formula & case & functional & remark & result \\
\hline
[Zr(NH2O)(OH)3(H2O)2] in water & pentagonal bipyramidal, singlet, ligand bound by 1 O on N and 1 amine N; ligand, in any protonation state: hydroxylamine & B3LYP-D4/C-PCM with 12 explicit outer waters & - & mean bond length from Zr to the ligand's O on N 2.090 Å; mean bond length from Zr to the ligand's amine N 2.255 Å; mean bond length from Zr to hydroxide 2.082 Å; mean bond length from Zr to water 2.337 Å; number of hydrogen bonds donated to the outer waters 7; number of hydrogen bonds accepted from the outer waters 7 \\
an isolated pair of neutral Ni and Tl atoms & lowest electronic state found, classical scattering by the repulsive part of the potential, by centre-of-mass energy & scalar-relativistic r²SCAN & not checked against measurements & momentum-transfer cross section (at 100 eV) 4.67 Å²; momentum-transfer cross section (at 300 eV) 2.99 Å²; momentum-transfer cross section (at 1000 eV) 1.68 Å²; momentum-transfer cross section (at 3000 eV) 0.935 Å² \\